## Al5Ag in Pmmm
DFT-r2SCAN results
nearest neighbours (Al–Al): 2.79 Å
nearest neighbours (Ag–Al): 2.85 Å

## Ca2AgAu3Ga4 in P-4m2
DFT-r2SCAN results
nearest neighbours (Au–Ga): 2.51 Å
nearest neighbours (Ag–Ga): 2.60 Å
nearest neighbours (Ca–Au): 3.30 Å

## Ga2Zn5Ag4 in C2/m
DFT-r2SCAN results
nearest neighbours (Zn–Ga): 2.53 Å
nearest neighbours (Ag–Zn): 2.62 Å
nearest neighbours (Ag–Ga): 2.67 Å

## CaLiRb2F6 in P4/mmm
DFT-r2SCAN results
nearest neighbours (Li–F): 1.87 Å
nearest neighbours (Ca–F): 2.19 Å
nearest neighbours (Rb–F): 2.91 Å

## YMg2Ga4 in C2/c
DFT-r2SCAN results
nearest neighbours (Ga–Ga): 2.44 Å
nearest neighbours (Mg–Ga): 2.77 Å
nearest neighbours (Y–Ga): 3.12 Å

## PdCuO2 in Pmmm
r2SCAN+U results
nearest neighbours (Cu–O): 1.95 Å
nearest neighbours (Pd–O): 2.03 Å

## KS2 in I-42d
r2SCAN+rVV10 results
nearest neighbours (S–S): 2.07 Å
nearest neighbours (K–S): 3.06 Å

## RhFe2Ta in P4/mmm
DFT-r2SCAN results
nearest neighbours (Fe–Fe): 2.65 Å
nearest neighbours (Ta–Rh): 2.65 Å

## KHfCl14 in P1
r2SCAN+rVV10 results
nearest neighbours (Cl–Cl): 2.01 Å
nearest neighbours (Hf–Cl): 2.36 Å
nearest neighbours (K–Cl): 3.17 Å

## Rb2Pd3S4 in Fddd
DFT-r2SCAN results
nearest neighbours (Pd–S): 2.35 Å
nearest neighbours (Rb–S): 3.56 Å

## FeY5 in C2/m
DFT-r2SCAN results
nearest neighbours (Y–Fe): 2.88 Å
nearest neighbours (Y–Y): 3.40 Å

## Al4Fe8Y in I4/mmm
DFT-r2SCAN results
nearest neighbours (Fe–Fe): 2.49 Å
nearest neighbours (Fe–Al): 2.61 Å
nearest neighbours (Y–Al): 2.97 Å

## Sr2Ca7Mg2 in C2/m
DFT-r2SCAN results
nearest neighbours (Ca–Mg): 3.39 Å
nearest neighbours (Sr–Mg): 3.72 Å
nearest neighbours (Ca–Ca): 3.80 Å

## Sb2(PO4)3 in R-3
DFT-r2SCAN results
nearest neighbours (P–O): 1.52 Å
nearest neighbours (Sb–O): 1.95 Å

## Pd4NbMg3 in P4/mmm
DFT-r2SCAN results
nearest neighbours (Mg–Pd): 2.73 Å
nearest neighbours (Nb–Pd): 2.83 Å

## InIr2Si2 in I4/mmm
DFT-r2SCAN results
nearest neighbours (Ir–Si): 2.38 Å
nearest neighbours (Ir–In): 2.98 Å

## C10H12CdN10O12 in P-1
r2SCAN+rVV10 results
nearest neighbours (O–H): 0.97 Å
nearest neighbours (N–H): 1.02 Å
nearest neighbours (C–H): 1.08 Å
nearest neighbours (C–O): 1.23 Å
nearest neighbours (O–N): 1.24 Å
nearest neighbours (C–N): 1.33 Å

## La6IrGe2 in P-62m
DFT-r2SCAN results
nearest neighbours (La–Ir): 2.98 Å
nearest neighbours (La–Ge): 3.16 Å

## CaSrAs2O7 in P-1
DFT-r2SCAN results
nearest neighbours (As–O): 1.66 Å
nearest neighbours (Ca–O): 2.28 Å
nearest neighbours (Sr–O): 2.50 Å

## C8H14N4S in P-1
r2SCAN+rVV10 results
nearest neighbours (H–N): 1.03 Å
nearest neighbours (C–H): 1.09 Å
nearest neighbours (C–N): 1.29 Å
nearest neighbours (C–S): 1.68 Å

## Ir3TiZr2 in Imma
DFT-r2SCAN results
nearest neighbours (Ti–Ir): 2.65 Å
nearest neighbours (Zr–Ir): 2.80 Å
nearest neighbours (Zr–Zr): 2.85 Å

## CoZrSbO6 in P42nm
r2SCAN+U results
nearest neighbours (Sb–O): 1.98 Å
nearest neighbours (Co–O): 1.99 Å
nearest neighbours (Zr–O): 2.06 Å

## Zn2TaTi in P4mm
DFT-r2SCAN results
nearest neighbours (Zn–Zn): 2.63 Å
nearest neighbours (Ti–Zn): 2.80 Å
nearest neighbours (Ta–Ta): 2.81 Å

## ZrPb2K3S6 in C2/m
r2SCAN+rVV10 results
nearest neighbours (Zr–S): 2.60 Å
nearest neighbours (Pb–S): 2.88 Å
nearest neighbours (K–S): 3.09 Å